First-principles data

compound	symmetry	case	method	mean outward shift of the defect site's first shell of neighbours [Å]	largest shift of a host atom [Å]
SnGe2	P3m1	neutral Sn vacancy (site 2 of 2), 24-atom cell	r2SCAN	-0.754	2.452